Computed values

Zr$_{6}$BiSb in #200, neutral bismuth-on-antimony antisite defect (BiSb), 32-atom simulation cell by MVS -> electronic density of states near the Fermi level (within about 0.4 eV) 1.225 states/eV per atom
Hf4C2AsTe in P-6m2 by vdW-DF-cx -> electronic density of states near the Fermi level (within about 0.4 eV) 0.331 states/eV per atom
AuCuIn$_{4}$ in #123 by r2SCAN+SOC -> electronic density of states near the Fermi level (within about 0.4 eV) 0.294 states/eV per atom
Ir$_{3}$Zn$_{7}$ in #2, aluminum on the zinc site (AlZn) (site 4 of 4), 1 in every 21 substituted by HSE06 -> electronic density of states near the Fermi level (within about 0.4 eV) 0.245 states/eV per atom
Zr$_{3}$Co$_{2}$Zn in #123, neutral nitrogen in an interstitial position (N$_{\mathrm{i}}$), 24-atom simulation cell by HSE06 -> electronic density of states near the Fermi level (within about 0.4 eV) 0.610 states/eV per atom
NbWMo2 in P4/mmm, neutral H interstitial, 32-atom cell by BEEF-vdW -> electronic density of states near the Fermi level (within about 0.4 eV) 0.492 states/eV per atom
YbHg$_{2}$ in #191, tantalum on the ytterbium site (TaYb), 1 in every 12 substituted by PBEsol (remark: doubtful: the average over energy may be far from the value at the Fermi level itself, and can even change the other way) -> electronic density of states near the Fermi level (within about 0.4 eV) 3.565 states/eV per atom
Zr3Ti3Au2 in Pmm2 by r2SCAN+SOC -> electronic density of states near the Fermi level (within about 0.4 eV) 0.987 states/eV per atom
Ti$_{3}$Ir$_{2}$Sn$_{3}$ in #189, tungsten on the titanium site (WTi), 1 in every 9 substituted by SCAN+rVV10 (remark: doubtful: the average over energy may be far from the value at the Fermi level itself, and can even change the other way) -> electronic density of states near the Fermi level (within about 0.4 eV) 0.644 states/eV per atom
hexagonal tantalum diboride by AM05 -> electronic density of states near the Fermi level (within about 0.4 eV) 0.312 states/eV per atom
Pt$_{5}$Zn in #123, palladium on the platinum site (PdPt) (site 2 of 3), 1 in every 20 substituted by r2SCAN -> electronic density of states near the Fermi level (within about 0.4 eV) 1.001 states/eV per atom
PtPd3Te8 in C2/m, neutral Pt-on-Pd antisite (site 1 of 2), 36-atom cell by HSE06 -> electronic density of states near the Fermi level (within about 0.4 eV) 0.352 states/eV per atom
MgLaSn in #194, indium on the magnesium site (InMg), 1 in every 12 substituted by r2SCAN -> electronic density of states near the Fermi level (within about 0.4 eV) 0.510 states/eV per atom
AuNiBi$_{2}$ in #164 by r2SCAN -> electronic density of states near the Fermi level (within about 0.4 eV) 0.474 states/eV per atom
TiTa$_{2}$Mo$_{6}$ in #162 by PBEsol -> electronic density of states near the Fermi level (within about 0.4 eV) 0.701 states/eV per atom
IrSn in #164 by r2SCAN+SOC -> electronic density of states near the Fermi level (within about 0.4 eV) 0.447 states/eV per atom
HfZrCN in #119 by r2SCAN -> electronic density of states near the Fermi level (within about 0.4 eV) 0.229 states/eV per atom
TaSn3S4Se4 in P2/m, Br substituting for Se (next to 3 Sn), 1 in 8 by HSE12s -> electronic density of states near the Fermi level (within about 0.4 eV) 0.238 states/eV per atom
Ti$_{2}$Pt$_{9}$Ge in #123, neutral titanium vacancy defect (VTi), 24-atom simulation cell by r2SCAN -> electronic density of states near the Fermi level (within about 0.4 eV) 0.527 states/eV per atom
Ru$_{4}$Cu$_{3}$Al$_{7}$ in #123, gallium on the aluminum site (GaAl) (site 3 of 4), 7.14% Ga substitution by HSE06 -> electronic density of states near the Fermi level (within about 0.4 eV) 0.212 states/eV per atom
La$_{2}$TiIr$_{3}$Si$_{4}$ in #115, neutral silicon vacancy defect (VSi) (site 3 of 3), 30-atom simulation cell by HSE06 -> electronic density of states near the Fermi level (within about 0.4 eV) 0.540 states/eV per atom
Pd$_{2}$NiSe$_{4}$ in #74, neutral nickel vacancy defect (VNi), 28-atom simulation cell by HSE06 -> electronic density of states near the Fermi level (within about 0.4 eV) 0.399 states/eV per atom
Mo$_{2}$Ta$_{3}$NbAl$_{2}$C$_{6}$ in #6 by BEEF-vdW -> electronic density of states near the Fermi level (within about 0.4 eV) 0.377 states/eV per atom
ditungsten trinitride in #194, arsenic on the nitrogen site (AsN) (3-fold site), 1 in every 24 substituted by SG4 -> electronic density of states near the Fermi level (within about 0.4 eV) 0.338 states/eV per atom